First-principles data

[G0W0@ωB97X-D3(BJ)//ωB97X-D3(BJ)] gaseous InCl2(dmae), name: dichloro(2-dimethylaminoethoxo)indium: ionization energy of occupied level 1, counted from the highest, degenerate levels grouped = 9.9 eV